Calculated properties

bixbyite In2O3, substitutional ruthenium on the indium site, charge +1, spin 1, on the In site with 6 O at a mean 2.18 Å, about Ci symmetry, nucleus: In with 6 O at 2.12 to 2.22 Å, 3.83 Å from the atom with the most spin, mean of 2 alike
functional: DD-PBE0 on HSE06 geometries
remark: the isotropic part lacks core polarization
isotropic part of the ¹¹⁵In hyperfine interaction: 3.93 MHz
anisotropic ¹¹⁵In hyperfine interaction constant b (A∥ = a + 2b): 0.41 MHz

zinc-blende InP, vacancy–silicon complex (V(P)–Si(In)), charge +1, spin 1/2, about Cs symmetry, nucleus: In with 4 P at 2.54 to 2.61 Å, 4.03 Å from the atom with the most spin, mean of 2 alike
functional: PBEsol on HSE06 geometries
remark: the isotropic part lacks core polarization
isotropic part of the ¹¹⁵In hyperfine interaction: 192 MHz
anisotropic ¹¹⁵In hyperfine interaction constant b (A∥ = a + 2b): 13.3 MHz